First-principles data

1. monoclinic Ti₂Ni₂IrPtGa₂ in Pm, monoclinic: r²SCAN energy above hull 21 meV/atom, cohesive energy 5.35 eV/atom, states at Fermi level 0.60 per eV per atom, unenhanced Sommerfeld coefficient 11.36 mJ/(mol K²), density 11.24 g/cm³, formation energy with spin-orbit coupling -0.702 eV/atom